| crystal | symmetry | system | theory | remark | result | experiment |
|---|---|---|---|---|---|---|
| arsenopyrite (FeAsS) | - | (100) face, 10.4-Å-thick slab | LDA | doubtful | electron affinity 5.00 eV | - |
| tetragonal Ag₂Sc | I4/mmm | - | PET-OMAD-S (machine-learned potential) | - | volume 18.0 Å³/atom | - |
| orthorhombic CuBa₂O₃ (100) surface | Immm | 7.6-Å-thick slab | SevenNet-l3i5 (machine-learned potential) | - | surface energy 0.85 J/m2 | - |
| Pt2Ag2MgPb | Imm2 | - | LAK | - | density of states within about 0.4 eV of the Fermi level 0.365 states/eV per atom | - |
| tetragonal Ga₂Ta₃ (100) surface | P4/mbm | 3.4-Å-thick slab | PBEsol | - | density of states within about 0.2 eV of the Fermi level 0.988 states/eV per atom | - |
| hexagonal CuS | - | As at the S position (4-fold site), As doping level: 16.7% | PBE+D3(BJ) | - | density of states within about 0.4 eV of the Fermi level 0.335 states/eV per atom | - |
| trigonal Al₃PAs₂ (11-20) surface | P3m1 | 4.0-Å-thick slab | vdW-DF-cx | - | calculated band gap 2.06 eV | - |
| rhombohedral TiSiC₂ (11-20) surface | R3m | 6.3-Å-thick slab | PBEsol | - | ionization potential 4.30 eV | - |
| orthorhombic ordered Hf₀.₅Zr₀.₅Al₃ | Cmcm | - | PBE | - | density of states within about 0.4 eV of the Fermi level 0.295 states/eV per atom; energy of mixing from ZrAl3 and HfAl3 in the Fmmm structure -0.005 meV/atom | - |
| rhombohedral GaTe | R3m | - | HSE06@PBE | - | calculated band gap 0.48 eV | GaTe (layered, C2/m): band gap = 1.8 eV (0 K) |
| rutile TiO₂ (100) surface | - | 4.6-Å-thick slab | PBEsol | - | calculated band gap 3.29 eV | bulk TiO2 (rutile, P42/mnm): band gap = 3.0 eV (direct) |
| monoclinic TaTiS₂Te₂ | C2/m | freestanding sheet, number of layers: 1 | LDA | - | work function 4.88 eV | - |
| D022 Al₃Ta (100) surface | - | 11.5-Å-thick slab | PBEsol | - | mean distance to the nearest neighbour 2.693 Å; distance between the film's outermost nuclei 9.622 Å; shortest distance between two atoms 2.647 Å | - |
| monoclinic ordered Zr₀.₅Ti₀.₅Si | P2₁/m | - | PW91 | doubtful: it includes the strain energy of another functional's geometry | formation energy -0.80 eV/atom | - |
| rhombohedral BiSbSe₃ | R3m | freestanding sheet, 2-layer | r²SCAN+D3(BJ) | doubtful | electron affinity 4.89 eV | - |
| monoclinic NiRuSi₄ (100) surface | C2/m | 12.5-Å-thick slab | PBE | - | work function 4.96 eV | - |